DFT results

amorphous Ni65Zn35 | r2SCAN (remark: a learned potential made the glass; some cells are partly ordered; this method failed its lab check) | total thermal conductivity (600 K): 18.0 W/(m K)
a-(SnO2)0.589(SiO2)0.3(Ga2O3)0.111 | r2SCAN+rVV10 (remark: a learned potential made the glass) | mean Born charge (Ga): 3.03 e | mean Born charge (O): -1.90 e | mean Born charge (Si): 3.36 e | mean Born charge (Sn): 3.95 e
a-Ge20Te21Se59 | r2SCAN+rVV10 (remark: a learned potential made the glass) | mean Born charge (Ge): 2.47 e | mean Born charge (Se): -1.02 e | mean Born charge (Te): 0.57 e
a-(TiO2)0.702(WO3)0.234(Nb2O5)0.064 | r2SCAN+rVV10 (remark: a learned potential made the glass) | Cahill-Pohl minimum thermal conductivity at 300 K: 0.93 W/(m K) | Cahill-Pohl minimum thermal conductivity at high temperature: 1.0 W/(m K) | longitudinal speed of sound: 4.89 km/s | transverse speed of sound: 2.66 km/s